Computed values

crystal & method & remark & result \\
\hline
Ba₄As₂O(001) (I4/mmm) with a Fe(110) (Im3̄m) overlayer & r²SCAN+rVV10 & this method failed a lab check: work of separation & work of separation per unit area 1.39 J/m^2 \\
LaCu₂(101̄1) (P6/mmm) with a TaO₂(100) (P4₂/mnm) overlayer & r²SCAN+rVV10 & - & work of separation per unit area 1.48 J/m^2; shortest interfacial contact distance 2.20 Å; contact potential difference Φ(TaO₂) − Φ(LaCu₂) 1.63 eV \\
Pt₃Sn(111) coating on Sr-terminated SrHfO₃(010) & r²SCAN+rVV10 & this method failed a lab check: a work of adhesion's change between two substrates & interface separation energy 1.14 J/m^2; work of adhesion (limited to the metal's work of cohesion) 1.14 J/m^2; contact angle θ 109 ° \\
AgAlS₂(101) (I4̄2d) with an In(101) (I4/mmm) overlayer & r²SCAN+rVV10 & this method failed a lab check: work of separation & work of separation per unit area 0.84 J/m^2 \\
BaTiO₃(100) (Amm2) with a MoS₂(0001) (P6₃/mmc) overlayer & r²SCAN+rVV10 & - & work of separation per unit area 0.53 J/m^2; shortest interfacial contact distance 2.81 Å; interface dipole Δ -0.27 eV \\
VH₂(111) (Fm3̄m) with a TiB₂(0001) (P6/mmm) overlayer & r²SCAN+rVV10 & - & work of separation per unit area 4.55 J/m^2; shortest interfacial contact distance 2.19 Å; contact potential difference Φ(TiB₂) − Φ(VH₂) 0.37 eV \\
P63/mmc C(0001) on Pmc21 InGaN2(010) [wurtzite (10-10)] & r²SCAN+rVV10 & this method failed a lab check: work of separation & work of separation per unit area 0.44 J/m^2 \\
CoSi(100) (P2₁3) with a Nb₂C(201) (Pnma) overlayer & r²SCAN+rVV10 & - & work of separation per unit area 3.98 J/m^2; shortest interfacial contact distance 1.91 Å; contact potential difference Φ(Nb₂C) − Φ(CoSi) -0.59 eV \\
Ba₂ZrS₄(001) (I4/mmm) with a Ni₂Si(001) (Pnma) overlayer & r²SCAN+rVV10 & this method failed a lab check: work of separation & work of separation per unit area 1.36 J/m^2 \\
Rh₂S₃(100) (Pbcn) with a FeSi(100) (P2₁3) overlayer & r²SCAN+rVV10 & - & work of separation per unit area 2.52 J/m^2; shortest interfacial contact distance 2.09 Å; interface dipole Δ -0.55 eV \\
Al(111) on TiSi2(001) (C49 structure) & r²SCAN+rVV10 & - & interface separation energy 2.18 J/m^2; work of adhesion (limited to the metal's work of cohesion) 2.06 J/m^2; contact angle θ 0 °; interface spacing 2.07 Å \\
RuAl(110) on LiYF4(112) (scheelite structure) & r²SCAN+rVV10 & this method failed a lab check: a work of adhesion's change between two substrates & interface separation energy 0.51 J/m^2; work of adhesion (limited to the metal's work of cohesion) 0.51 J/m^2; contact angle θ 144 ° \\
Cu₃Au(111) coating on Zr-terminated CaZrO₃(010) & r²SCAN+rVV10 & this method failed a lab check: a work of adhesion's change between two substrates & interface separation energy 1.13 J/m^2; work of adhesion (limited to the metal's work of cohesion) 1.13 J/m^2; contact angle θ 108 ° \\
IrSi(101) (Pnma) with a NbGe₂(0001) (P6₂22) overlayer & r²SCAN+rVV10 & - & work of separation per unit area 2.89 J/m^2; shortest interfacial contact distance 2.42 Å; contact potential difference Φ(NbGe₂) − Φ(IrSi) -0.91 eV \\
Tl(0001) coating on O-terminated PtCoO₂(0001) & r²SCAN+rVV10 & - & interface separation energy 2.45 J/m^2; work of adhesion (limited to the metal's work of cohesion) 0.94 J/m^2; contact angle θ 0 °; interface spacing 2.17 Å \\
MnTiO₃(011̄2) (R3̄) with a GeO₂(101̄0) (P3₁21) overlayer & r²SCAN+rVV10 & - & work of separation per unit area 2.65 J/m^2; shortest interfacial contact distance 1.74 Å; interface dipole Δ 0.15 eV \\
Mg(0001) coating on LaScO₃(001) & r²SCAN+rVV10 & this method failed a lab check: a work of adhesion's change between two substrates & interface separation energy 1.01 J/m^2; work of adhesion (limited to the metal's work of cohesion) 1.01 J/m^2; contact angle θ 59 ° \\
Al₄SiC₄(101̄0) (P6₃mc) with a Zr₂InN(0001) (P6₃/mmc) overlayer & r²SCAN+rVV10 & this method failed a lab check: work of separation & work of separation per unit area 3.38 J/m^2 \\
Gd₂O₃(110) (Ia3̄) with a Th(111) (Fm3̄m) overlayer & r²SCAN+rVV10 & this method failed a lab check: work of separation & work of separation per unit area 1.57 J/m^2 \\
Sb₂TeSe₂(0001) (R3m) with an AgInSe₂(110) (I4̄2d) overlayer & r²SCAN+rVV10 & - & work of separation per unit area 0.22 J/m^2; shortest interfacial contact distance 3.58 Å \\
PbF₂(110) (Fm3̄m) with a NiAl(110) (Pm3̄m) overlayer & r²SCAN+rVV10 & this method failed a lab check: work of separation & work of separation per unit area 1.22 J/m^2 \\
TiAl(101) (P4/mmm) with a NbSb₂(201̄) (C2/m) overlayer & r²SCAN+rVV10 & - & work of separation per unit area 2.30 J/m^2; shortest interfacial contact distance 2.65 Å; contact potential difference Φ(NbSb₂) − Φ(TiAl) 0.40 eV \\
P42/m PdS(101) on P213 FeSi(110) & r²SCAN+rVV10 & - & work of separation per unit area 2.42 J/m^2; shortest interfacial contact distance 2.15 Å; interface dipole Δ -0.03 eV \\
NaBr(110) (Fm3̄m) with an Ag₂BaSnSe₄(001) (I222) overlayer & r²SCAN+rVV10 & - & work of separation per unit area 0.30 J/m^2; shortest interfacial contact distance 2.98 Å; interface dipole Δ 0.97 eV \\